DFT results

| compound | symmetry | functional | density of states within about 0.4 eV of the Fermi level [states/eV per atom] | spin polarisation near the Fermi level [%] | largest spin moment on one atom [μB] | measured |
|---|---|---|---|---|---|---|
| L12 PtFe$_{3}$ | No. 221 | LDA | 1.336 | -31.96 | 2.536 | ordered moment = 2.7 μB (Cu3Au type, for Fe, 4.2 K, atomically ordered) |